Computed values

[r2SCAN] Gd2RuPt in P4/mmm: electronic density of states at the Fermi level N(EF) = 0.24 per eV per atom
[r2SCAN] HfFeRh4Zn2 in P4/mmm: electronic density of states at the Fermi level N(EF) = 0.17 per eV per atom
[r2SCAN] Ti4Ru5In in P4/mmm: electronic density of states at the Fermi level N(EF) = 0.23 per eV per atom
[r2SCAN] MnPt12Al3 in P4/mmm: electronic density of states at the Fermi level N(EF) = 0.74 per eV per atom